{"formula": "zinc-blende ZnSe", "sg": "F-43m", "case": "N on Se's site next to interstitial H, in its lowest form at each charge", "xc": "DD-r2SCAN", "remark": "not checked against measurements", "minimum principal component of the elastic dipole tensor for q = 0 (positive = expansive) [eV]": -6.6, "P_2 (q = 0), elastic dipole tensor eigenvalue with P_1 ≤ P_2 ≤ P_3 (positive for expansion) [eV]": -6.6, "P_1 in the 0 charge state (elastic dipole principal values ordered P_1 ≥ P_2 ≥ P_3, positive for dilatation of the crystal) [eV]": -0.9}
{"formula": "4H-silicon carbide", "sg": "P63mc", "case": "nearest-neighbor S(C)–N(C) pair, in its lowest form at each charge", "xc": "DD-r2SCAN", "remark": "not checked against measurements", "minimum eigenvalue of the elastic dipole tensor P(q = +1), electron chemical potential at the VBM (positive for a defect that expands the host) [eV]": 4.4, "middle of the three eigenvalues of the elastic dipole P, charge state q = +1, Fermi level pinned at the VBM, P > 0 for expansion [eV]": 13.3, "largest principal elastic dipole component, q = +1, Fermi level referenced to and set at the VBM (positive sign for lattice dilation) [eV]": 21.8}